DFT results

Compound & Case & Theory & Remark & Result \\
\hline
inward diffusion of F at the Al-terminated γ-TiAl(110) surface & indices of the four-atom cell, the most weakly bound atom of an adsorbed layer of 10.2 F atoms/nm² (7 per cell), with the others left on the surface, from its most stable site on the surface to that up to 2.15 Å deep & rev-vdW-DF2 + harmonic transition-state theory & not checked against measurements; a lower route may have been missed; rough, as the saddle is mainly a motion of other atoms & log10 of the rate constant in s⁻¹ (200 °C) -13.1; log10 of the rate constant in s⁻¹ (300 °C) -8.6; log10 of the rate constant in s⁻¹ (400 °C) -5.5 \\
the reaction Rh(CH2CHCH2)2* + O* → Rh(CH2CHCH2)(CH2CHCH)* + OH* on Rh(100) & - & optB88-vdW//rev-vdW-DF2 & the same calculation in rev-vdW-DF2 missed its lab check & activation barrier from the separately adsorbed reactants 0.93 eV \\
elementary step MoO$_2$(acac)2(ads) → MoO(acac)2(ads) + O(ads) on Al-precovered Mo(321) (5.4 Al per nm²) & 1.67 nm² cell, acac: acetylacetonate & rev-vdW-DF2 & this method missed its lab check on clean surfaces' barriers; the clean surface was searched harder than the layer & energy of the transition state less that on the clean surface, both relative to the gas 1.39 eV \\
Cl diffusion along the Rh(111)/β-Si$_3$N$_4$(0001) coincidence interface & matched at 25:3 surface cells, rotated by 30°, Si3N4 strained by 2% and 2% & r2SCAN & this method missed its lab check; an idealized interface & energy of the substitutional Cl above the most stable state of Cl there 0.12 eV; energy of the pair of substitutional Cl and a vacancy on Rh sites above the most stable state of Cl there 0.00 eV; energy of the Cl interstitial or interstitialcy above the most stable state of Cl there 0.88 eV \\